DFT results

monoclinic tungsten(VI) oxide in P2_1/c by DFT-LDA (remark: doubtful: it includes the strain energy of another functional's geometry) => formation energy from the elements -2.48 eV per atom [measured: formation enthalpy = -200.84 kcal/mol (298 K)]
GaLa2Pd in P4/mmm by r2SCAN+SOC => formation energy from the elements -0.69 eV per atom
ordered Sn0.25Ge0.5Si0.25Se2 in P2 by WC (remark: doubtful: it includes the strain energy of another functional's geometry) => formation energy from the elements -0.27 eV per atom
Au3Cu3Ga in P6_3/m by DFT (PBEsol) => formation energy from the elements -0.09 eV per atom